Simulation summary

Crystal; Case; Method; Remark; Log10 of the uptake rate on Mo(110) over that on bare HfO2 (250 °C); Log10 of the uptake rate on Mo(110) over that on bare HfO2 (400 °C); Log10 of the uptake rate on Mo(110) over that on bare HfO2 (550 °C)
bare Mo(110) versus bare amorphous HfO2; "initial uptake of MoCl5 after the inhibitor (dimethylamino)trimethylsilane (100 Pa; a layer with a one-molecule gap in each cell wherever it stays, which leaves bare HfO2 with none), precursor at 10 Pa"; transition-state theory on rev-vdW-DF2//r2SCAN+rVV10 (no better than guessing on published processes); "this method missed its lab check on sticking probabilities; first steps on ideal surfaces, not a film's selectivity; one patch of a glass that a learned potential made; this approach missed its lab check on selectivity; uptake on Mo(110) may be too high; uptake on bare HfO2 may be too high"; 0.0; 0.0; 0.0